According to r²SCAN, Pd on Si's site in α-quartz SiO2 [P3221] has a nearest-neighbour Pd–O distance, charge state +2 of 1.84 Å, a Pd displacement from the ideal lattice site, charge state +2 of 0.13 Å, a nearest-neighbour Pd–O distance, charge state 0 of 1.89 Å, a Pd displacement from the ideal lattice site, charge state 0 of 0.25 Å, a nearest-neighbour Pd–O distance, charge state -1 of 1.94 Å and a Pd displacement from the ideal lattice site, charge state -1 of 0.58 Å.
According to DD-RSH-CAM, an Au interstitial defect (Auᵢ) in diamond cubic Si (remark: a lower state may be missing; this method missed its lab check) has a most positive thermodynamically stable charge state of 1 e and a minimum stable charge q_min of 0.00 e.